Calculated properties

Compound & Symmetry & Theory & Cell volume per atom [Å^3/atom] \\
\hline
Hg2SnSiP4 & Ama2 & r2SCAN & 23.4 \\